Simulation summary

With DFT-PBE, we obtain for Fe4Co3Ni (P4/mmm) a net magnetization of 2.1 μB/atom. With DFT-HSE06, we obtain for a sheet of Sb2SeTe2 (-1.5% biaxial strain in its plane) (remark: doubtful) a VBM depth below vacuum of 4.9 eV. Calculations on In3Se2S (Cm) with PBEsol+D3(BJ) yield a calculated bandgap of 0.3 eV. Calculations on brownmillerite-type Sr2In2O5 with DFT-PBEsol yield a CBM effective mass of 0.29 m0. Calculations on SnSi9 (I-4) with DFT-PBEsol yield a lowest zone-centre optic mode frequency (negative when imaginary) of 120.1 cm-1. Calculations on RhCo2 (P-3m1) with DFT (LDA) yield an average DOS within approximately ±0.2 eV of the Fermi level of 1.482 states/eV per atom, a Fermi velocity averaged over the Fermi surface of 2.908 10⁵ m/s, a spin polarisation near the Fermi level of -9.89 % and a largest on-site spin moment of 1.607 μB. With DFT-PBE, we obtain for BaAl2ZrO6 (R32) a length of lattice vector a of 5.401 Å, a lattice constant c of 13.32 Å, a density of 5.603 g/cm3 and a mean distance to the closest neighbouring atom of 2.017 Å. With GLLB-SC, we obtain for GeSi7 (P-43m) a calculated bandgap of 0.8 eV.